- C5FeO5 [C2/c], at p = 2 GPa: r²SCAN+rVV10 conduction-band effective mass 3.44 m_e
- Mn2Co4AlGe [P4/mmm], +3% axial strain in the [001] direction: MVS magnetization M 1.33 μB per atom